DFT results

compound & space group & case & theory & remark & γ_surf [J m⁻²] \\
\hline
Ti2PtPdSi2 & Pmn21 & (100) surface, 3.8 Å film & DFT-PBEsol & doubtful: it includes the strain energy of another functional's geometry & 2.39 \\